{"compound": "LaYZn2As2O2", "space_group": "No. 99", "method": "r2SCAN", "Zn 3d electron count per atom (filled states)": 10, "zinc 3d band centre (filled states only, valence band top at zero) [eV]": -7.45, "As 4s electron count per atom (filled states)": 1.7, "arsenic 4s band centre (filled states only, valence band top at zero) [eV]": -10.78, "As 4p electron count per atom (filled states)": 4.4, "arsenic 4p band centre (filled states only, valence band top at zero) [eV]": -2.64}
{"compound": "Pr5Bi3", "space_group": "No. 193", "method": "r2SCAN+rVV10", "Pr 5d electron count per atom (filled states)": 2.2, "centre of gravity of the occupied Pr 5d states with respect to the Fermi energy [eV]": -1.56, "Bi 6s electron count per atom (filled states)": 1.6, "centre of gravity of the occupied Bi 6s states with respect to the Fermi energy [eV]": -11.02, "Bi 6p electron count per atom (filled states)": 3.6, "centre of gravity of the occupied Bi 6p states with respect to the Fermi energy [eV]": -2.61}
{"compound": "Ba3CdRuO6", "space_group": "No. 167", "method": "r2SCAN", "Ba 5p electron count per atom (filled states)": 5.9, "barium 5p band centre (filled states only, valence band top at zero) [eV]": -12.39, "Cd 4d electron count per atom (filled states)": 9.9, "cadmium 4d band centre (filled states only, valence band top at zero) [eV]": -8.38, "Ru 4d electron count per atom (filled states)": 5.9, "ruthenium 4d band centre (filled states only, valence band top at zero) [eV]": -3.62}
{"compound": "B2S3 (boron trisulfide)", "space_group": "No. 9", "method": "r2SCAN", "B 2p electron count per atom (filled states)": 2.3, "S 3p electron count per atom (filled states)": 4.2, "sulfur 3p band centre (filled states only, valence band top at zero) [eV]": -4.38}
{"compound": "Ba2V2Te2O11", "space_group": "No. 11", "method": "r2SCAN", "Ba 5p electron count per atom (filled states)": 5.9, "barium 5p band centre (filled states only, valence band top at zero) [eV]": -10.29, "V 3d electron count per atom (filled states)": 3.0, "vanadium 3d band centre (filled states only, valence band top at zero) [eV]": -2.95, "Te 5s electron count per atom (filled states)": 1.4, "tellurium 5s band centre (filled states only, valence band top at zero) [eV]": -7.80}
{"compound": "GdOs2Si2", "space_group": "No. 139", "method": "r2SCAN", "Si 3p electron count per atom (filled states)": 2.8, "centre of gravity of the occupied Si 3p states with respect to the Fermi energy [eV]": -3.95}
{"compound": "CaCu3Ga2Ta2O12", "space_group": "Pn-3", "method": "r2SCAN+U", "Ta 5d electron count per atom (filled states)": 2.4, "tantalum 5d band centre (filled states only, valence band top at zero) [eV]": -4.09, "O 2p electron count per atom (filled states)": 5.0, "oxygen 2p band centre (filled states only, valence band top at zero) [eV]": -2.73}
{"compound": "Rb5PTe", "space_group": "P4/mmm", "method": "r2SCAN+rVV10", "Te 5p electron count per atom (filled states)": 5.3, "tellurium 5p band centre (filled states only, valence band top at zero) [eV]": -2.33}
{"compound": "U4Ru7Ge6", "space_group": "No. 229", "method": "r2SCAN", "Ge 4s electron count per atom (filled states)": 1.2, "centre of gravity of the occupied Ge 4s states with respect to the Fermi energy [eV]": -9.12, "Ge 4p electron count per atom (filled states)": 2.6, "centre of gravity of the occupied Ge 4p states with respect to the Fermi energy [eV]": -3.31}
{"compound": "gamma-brass Fe2Zn11", "method": "r2SCAN", "Fe 3d electron count per atom (filled states)": 7.1, "centre of gravity of the occupied Fe 3d states with respect to the Fermi energy [eV]": -2.12, "Zn 3d electron count per atom (filled states)": 10, "centre of gravity of the occupied Zn 3d states with respect to the Fermi energy [eV]": -7.75}
{"compound": "La5Sn2Ge", "space_group": "No. 55", "method": "r2SCAN", "La 5d electron count per atom (filled states)": 2.1, "centre of gravity of the occupied La 5d states with respect to the Fermi energy [eV]": -1.49, "La 4f electron count per atom (filled states)": 0.1, "centre of gravity of the occupied La 4f states with respect to the Fermi energy [eV]": -1.16, "Sn 5s electron count per atom (filled states)": 1.4, "centre of gravity of the occupied Sn 5s states with respect to the Fermi energy [eV]": -6.84}
{"compound": "LuAlO3", "space_group": "R-3c", "method": "r2SCAN", "Lu 5d electron count per atom (filled states)": 1.2, "lutetium 5d band centre (filled states only, valence band top at zero) [eV]": -2.92, "Lu 4f electron count per atom (filled states)": 14, "lutetium 4f band centre (filled states only, valence band top at zero) [eV]": -2.24, "Al 3p electron count per atom (filled states)": 0.7, "aluminum 3p band centre (filled states only, valence band top at zero) [eV]": -4.12}
{"compound": "MnAu8Zn2", "space_group": "No. 12", "method": "r2SCAN", "Mn 3d electron count per atom (filled states)": 5.4, "centre of gravity of the occupied Mn 3d states with respect to the Fermi energy [eV]": -3.60, "Au 5d electron count per atom (filled states)": 9.8, "centre of gravity of the occupied Au 5d states with respect to the Fermi energy [eV]": -4.74, "Zn 3d electron count per atom (filled states)": 10, "centre of gravity of the occupied Zn 3d states with respect to the Fermi energy [eV]": -7.78}
{"compound": "Ti3NiRhIrGa3", "space_group": "No. 174", "method": "r2SCAN", "Ti 3d electron count per atom (filled states)": 2.8, "centre of gravity of the occupied Ti 3d states with respect to the Fermi energy [eV]": -2.24, "Ni 3d electron count per atom (filled states)": 8.8, "centre of gravity of the occupied Ni 3d states with respect to the Fermi energy [eV]": -2.23, "Rh 4d electron count per atom (filled states)": 8.3, "centre of gravity of the occupied Rh 4d states with respect to the Fermi energy [eV]": -3.20}
{"compound": "C8H6N2O5W", "space_group": "No. 2", "method": "r2SCAN+rVV10", "N 2p electron count per atom (filled states)": 3.8, "nitrogen 2p band centre (filled states only, valence band top at zero) [eV]": -5.89, "H 1s electron count per atom (filled states)": 0.6, "hydrogen 1s band centre (filled states only, valence band top at zero) [eV]": -6.74}
{"compound": "RbKSnSeS2", "space_group": "No. 2", "method": "r2SCAN+rVV10", "Rb 4p electron count per atom (filled states)": 6.0, "rubidium 4p band centre (filled states only, valence band top at zero) [eV]": -10.03, "K 3p electron count per atom (filled states)": 6.0, "potassium 3p band centre (filled states only, valence band top at zero) [eV]": -12.79, "Sn 5s electron count per atom (filled states)": 1.2, "tin 5s band centre (filled states only, valence band top at zero) [eV]": -7.80}
{"compound": "Ba2ZnGe2", "space_group": "C2/m", "method": "r2SCAN", "Ba 5p electron count per atom (filled states)": 6.0, "centre of gravity of the occupied Ba 5p states with respect to the Fermi energy [eV]": -14.01, "Zn 3d electron count per atom (filled states)": 10, "centre of gravity of the occupied Zn 3d states with respect to the Fermi energy [eV]": -7.69, "Ge 4s electron count per atom (filled states)": 1.7, "centre of gravity of the occupied Ge 4s states with respect to the Fermi energy [eV]": -8.22}
{"compound": "NbNiSn", "space_group": "No. 194", "method": "r2SCAN", "Nb 4d electron count per atom (filled states)": 4.4, "centre of gravity of the occupied Nb 4d states with respect to the Fermi energy [eV]": -2.56, "Ni 3d electron count per atom (filled states)": 8.9, "centre of gravity of the occupied Ni 3d states with respect to the Fermi energy [eV]": -2.16, "Sn 5s electron count per atom (filled states)": 1.3, "centre of gravity of the occupied Sn 5s states with respect to the Fermi energy [eV]": -8.75}
{"compound": "Si(NH3)2F4·2NH3", "space_group": "Cmce", "method": "r2SCAN+rVV10", "F 2p electron count per atom (filled states)": 5.7, "fluorine 2p band centre (filled states only, valence band top at zero) [eV]": -3.55}
{"compound": "Ba3Pt7Au2", "space_group": "No. 166", "method": "r2SCAN", "Ba 5p electron count per atom (filled states)": 6.0, "centre of gravity of the occupied Ba 5p states with respect to the Fermi energy [eV]": -13.26, "Pt 5d electron count per atom (filled states)": 9.2, "centre of gravity of the occupied Pt 5d states with respect to the Fermi energy [eV]": -2.82, "Au 5d electron count per atom (filled states)": 9.7, "centre of gravity of the occupied Au 5d states with respect to the Fermi energy [eV]": -4.45}
{"compound": "ZrTeS4", "space_group": "No. 31", "method": "r2SCAN+rVV10", "Zr 4d electron count per atom (filled states)": 2.6, "Te 5s electron count per atom (filled states)": 1.9, "tellurium 5s band centre (filled states only, valence band top at zero) [eV]": -11.36, "Te 5p electron count per atom (filled states)": 2.9, "S 3p electron count per atom (filled states)": 4.6, "sulfur 3p band centre (filled states only, valence band top at zero) [eV]": -2.63}
{"compound": "Mn3FeCr8O16", "space_group": "No. 8", "method": "r2SCAN+U", "Mn 3d electron count per atom (filled states)": 5.2, "manganese 3d band centre (filled states only, valence band top at zero) [eV]": -2.87, "Fe 3d electron count per atom (filled states)": 6.2, "iron 3d band centre (filled states only, valence band top at zero) [eV]": -3.55, "Cr 3d electron count per atom (filled states)": 4.1, "chromium 3d band centre (filled states only, valence band top at zero) [eV]": -2.89}
{"compound": "Sc2ZnSb", "space_group": "No. 38", "method": "r2SCAN", "Sb 5p electron count per atom (filled states)": 4.1, "centre of gravity of the occupied Sb 5p states with respect to the Fermi energy [eV]": -3.41}
{"compound": "MoPd12Sn3", "space_group": "No. 123", "method": "r2SCAN", "Sn 5p electron count per atom (filled states)": 2.4, "centre of gravity of the occupied Sn 5p states with respect to the Fermi energy [eV]": -4.49}
{"compound": "Ac3AuSiS7", "space_group": "P63", "method": "r2SCAN+rVV10", "S 3p electron count per atom (filled states)": 4.6, "sulfur 3p band centre (filled states only, valence band top at zero) [eV]": -2.40}
{"compound": "MnCr2TiO6", "space_group": "No. 146", "method": "r2SCAN+U", "Mn 3d electron count per atom (filled states)": 5.2, "manganese 3d band centre (filled states only, valence band top at zero) [eV]": -2.34, "Cr 3d electron count per atom (filled states)": 4.1, "chromium 3d band centre (filled states only, valence band top at zero) [eV]": -2.74, "Ti 3d electron count per atom (filled states)": 1.9, "titanium 3d band centre (filled states only, valence band top at zero) [eV]": -4.47}
{"compound": "Nb3W2Mo", "space_group": "No. 65", "method": "r2SCAN", "Nb 4d electron count per atom (filled states)": 4.2, "centre of gravity of the occupied Nb 4d states with respect to the Fermi energy [eV]": -2.12, "W 5d electron count per atom (filled states)": 4.9, "centre of gravity of the occupied W 5d states with respect to the Fermi energy [eV]": -2.03, "Mo 4d electron count per atom (filled states)": 5.3, "centre of gravity of the occupied Mo 4d states with respect to the Fermi energy [eV]": -1.95}
{"compound": "C12H16Cl2N4Ni", "space_group": "No. 14", "method": "r2SCAN+rVV10", "C 2p electron count per atom (filled states)": 2.8, "carbon 2p band centre (filled states only, valence band top at zero) [eV]": -5.65, "Cl 3p electron count per atom (filled states)": 5.7, "chlorine 3p band centre (filled states only, valence band top at zero) [eV]": -2.11}
{"compound": "BiPtSe", "space_group": "P213", "method": "r2SCAN", "Se 4p electron count per atom (filled states)": 4.4, "centre of gravity of the occupied Se 4p states with respect to the Fermi energy [eV]": -4.11}
{"compound": "Ti10Sn6B", "space_group": "No. 162", "method": "r2SCAN", "B 2p electron count per atom (filled states)": 2.7, "centre of gravity of the occupied B 2p states with respect to the Fermi energy [eV]": -2.32}
{"compound": "Y2RhSn", "space_group": "No. 123", "method": "r2SCAN", "Y 4d electron count per atom (filled states)": 2.0, "centre of gravity of the occupied Y 4d states with respect to the Fermi energy [eV]": -2.41, "Rh 4d electron count per atom (filled states)": 8.4, "centre of gravity of the occupied Rh 4d states with respect to the Fermi energy [eV]": -2.49, "Sn 5s electron count per atom (filled states)": 1.4, "centre of gravity of the occupied Sn 5s states with respect to the Fermi energy [eV]": -7.59}
{"compound": "Y4NiTe2Se", "space_group": "P2/m", "method": "r2SCAN+rVV10", "Y 4d electron count per atom (filled states)": 2.1, "centre of gravity of the occupied Y 4d states with respect to the Fermi energy [eV]": -2.64, "Ni 3d electron count per atom (filled states)": 8.8, "centre of gravity of the occupied Ni 3d states with respect to the Fermi energy [eV]": -1.95, "Te 5s electron count per atom (filled states)": 1.6, "centre of gravity of the occupied Te 5s states with respect to the Fermi energy [eV]": -12.19}